Computed values

When the aqueous cleavage of the Si-N bond of Si(NH2)3-N(SiH3)2 (a cluster model of silicon nitride) by NH2O⁻ (3 further explicit waters, etchant at 1 mol/L, associative path) is calculated with PBE0-D3(BJ)/SMD//B3LYP-D4 (remark: this method missed its lab check), the Gibbs free energy of the reactant complex relative to the separated reactants at 25 °C is 16.9 kJ/mol, the ΔG‡(TS1) vs. separated reactants (Si–O formation, 25 °C) is 92.1 kJ/mol, the Gibbs free energy change for forming the intermediate adduct from the separated reactants at 25 °C is 33.8 kJ/mol, the relative free energy of TS2 at 25 °C (Si-N cleavage, separated reactants taken as zero) is 61.1 kJ/mol and the product-complex free energy at 25 °C, referenced to the free reactants is 7.1 kJ/mol. When OH⁻-mediated Si–O bond scission in the SiO₂ model cluster Si(OH)₂F-OSi(OH)₃ in water (6 extra explicit H2O, [etchant] = 1 M, associative pathway) is calculated with LC-ωPBE-D3(BJ)/SMD//B3LYP-D4 (remark: this method missed its lab check), the Gibbs free energy of the reactant complex relative to the separated reactants at 25 °C is -38.4 kJ/mol, the relative Gibbs energy of TS1 (Si-O bond forming and H transfer, 25 °C, separated reactants taken as zero) is -17.1 kJ/mol, the Gibbs free energy change for forming the intermediate adduct from the separated reactants at 25 °C is -40.7 kJ/mol, the relative free energy of TS2 at 25 °C (Si-O cleavage, separated reactants taken as zero) is 4.9 kJ/mol and the product-complex free energy at 25 °C, referenced to the free reactants is -32.6 kJ/mol.